First-principles data

r2SCAN+DMFT at 600 K predicts that AgNiCoPdO4 (P2/m) (double counting: following, bands: r2scan, kelvin: 600) has a relative change in ρ at one-tenth of the assumed scattering rate of 59 %.
r2SCAN+U gives Cs3MnO4 (Pnma) a mass density of 4.71 g/cm3 and a signed distance to the hull of all other phases (positive above) of 7 meV/atom.
r2SCAN+rVV10 predicts that Ge2Te3 (R-3) has a shear modulus μ of 10 GPa and a Young's modulus E of 25 GPa.
the Boltzmann equation for a metal (r2SCAN, scaled by Ziman's formula, with PBEsol's spin-orbit correction) gives OsO3 (Pm-3m) (spin-orbit: if heavy) a phonon-limited resistivity at 77 K from the Ziman formula (r2SCAN, including any spin-orbit correction) of 0.43 μΩ-cm.
GGA-PBEsol predicts that La2NiBi6 (P-4m2) has a V/N of 29.2 Å^3/atom.
DD-RSH-CAM with spin-orbit coupling predicts that RbAsCl6 (F-43m) has a computed bandgap difference (lowest direct − fundamental, DD-RSH-CAM) of 0.00 eV.
Boltzmann equation in r2SCAN predicts that Cu2BeSiS4 (I-42m) has a wave-like tunneling fraction of the lattice thermal conductivity at 300 K from the Boltzmann transport equation with r2SCAN of 1.71 %, a r2SCAN Boltzmann-transport lattice thermal conductivity anisotropy (highest/lowest direction) at 300 K of 1.14, a worst-direction phonon thermal conductivity kph at 300 K (Boltzmann transport, r2SCAN) of 9.19 W/(m·K), a mean fractional phonon linewidth at T = 300 K from r²SCAN Boltzmann transport calculations of 2.12 % and a κl,avg at T = 300 K (r²SCAN) of 10.0 W/(m·K).
r2SCAN+U predicts that Cu2BeO2 (I4/mmm) has a ΔHf of -1.47 eV atom⁻¹.